Simulation summary

According to PBEsol, the (010) surface of Sc2HfNiCu2Al3 in Amm2 (12.0 Å film) has a work function of 3.6 eV. According to r2SCAN, the (100) face of iron germanide FeGe<sub>2</sub> in I4/mcm, No. 140 (8.7 Å thick film) has a work function of 4.9 eV. According to LDA, a (001) film of Ag-Cu compound Ag<sub>4</sub>Cu (t<sub>film</sub> ≈ 11 Å, surface ∥ parent {103}_tet, Au replacing the outermost Ag) has a work function of 5.2 eV. According to PBEsol, the (101) Nb<sub>5</sub>SiAs<sub>2</sub> surface in I4/mcm, No. 140 (11.4 Å thick film) has a work function of 4.0 eV. According to HSE12s, the (010) surface of Cu2GeTe3 in Imm2 (18.8 Å film) has a work function of 4.9 eV. At the HSE03 level, the (110) face of W-Mo compound W<sub>2</sub>Mo in I4/mmm, No. 139 (11.1 Å thick film) shows a work function of 4.8 eV. According to PBEsol, the (100) face of vanadium palladium nickel germanide VPd<sub>2</sub>NiGe<sub>2</sub> in P2<sub>1</sub>/m, No. 11 (12.4 Å thick film) has a work function of 4.7 eV. According to r2SCAN, the (110) face of Mg-Sc-Cu-Zn compound MgScCuZn in F-43m, No. 216 (6.8 Å thick film) has a work function of 3.9 eV. According to N12, the (110) Hf<sub>5</sub>C<sub>4</sub>N surface in I4/m, No. 87 (10.3 Å thick film) has a work function of 3.1 eV. At the PBEsol level, the (010) face of Nb-Mo-Al compound NbMoAl<sub>6</sub> in C2/m, No. 12 (9.7 Å thick film) shows a work function of 4.5 eV. At the HSE06 level, the (110) face of calcium lanthanum sulfide CaLaS<sub>2</sub> in P4/mmm, No. 123 (14.3 Å thick film) shows a work function of 1.9 eV. At the vdW-DF2 level, the (10-11) face of titanium nitride Ti<sub>2</sub>N in P-31m, No. 162 (9.7 Å thick film) shows a work function of 3.5 eV. According to HSE12, the (110) face of Ru-Pt-Ni-Al compound Ru<sub>2</sub>PtNiAl<sub>4</sub> in P4/mmm, No. 123 (10.6 Å thick film) has a work function of 4.9 eV. At the rVV10 level, a sheet of MoReS3Se in P2/m (3 layers) (remark: doubtful) shows a work function of 4.8 eV. According to r2SCAN, a (11-20) film of Ti-Au-Al compound TiAuAl (thickness ≈ 9 Å, In substituted for the outermost Al) has a work function of 4.5 eV. At the HISS level, the (0001) face of Ba-Sr compound Ba<sub>2</sub>Sr<sub>7</sub> in P-3m1, No. 164 (12.3 Å thick film) shows a work function of 2.5 eV. According to PBEsol, the (010) face of silver bismuth telluride Ag<sub>3</sub>BiTe<sub>4</sub> in Pmn2<sub>1</sub>, No. 31 (15.5 Å thick film) has a work function of 4.9 eV. According to optPBE-vdW, a (10-10) film of lanthanum bismuth selenide La<sub>3</sub>Bi<sub>2</sub>Se (approximately 12 Å thick, indexed in the ordered unit cell, with Sb on the outermost Bi sites) has a work function of 3.5 eV. According to r2SCAN, the (010) face of Fe-Pt-Pd compound Fe<sub>2</sub>Pt<sub>2</sub>Pd<sub>5</sub> in C2/m, No. 12 (7.6 Å thick film) has a work function of 4.8 eV. According to r2SCAN+D3(BJ), a sheet of Hf2ZrTaS8 in C2/m (1 layer) has a work function of 5.3 eV. According to HSE06, the (100) face of Nb-Co-Al compound NbCoAl in Pnma, No. 62 (12.1 Å thick film) has a work function of 4.1 eV. According to HSEsol+SOC, a (100) film of rhodium cobalt selenide Rh<sub>2</sub>CoSe<sub>6</sub> (with a thickness of about 9 Å, orientation given in the ordered crystal's own axes) has a work function of 5.2 eV. At the r2SCAN+SOC level, the (001) face of barium silver germanide Ba<sub>4</sub>AgGe in C2/c, No. 15 (9.2 Å thick film) shows a work function of 2.2 eV. At the PBEsol level, a (010) film of Pt-In compound Pt<sub>5</sub>In (~12 Å thick) shows a work function of 5.6 eV.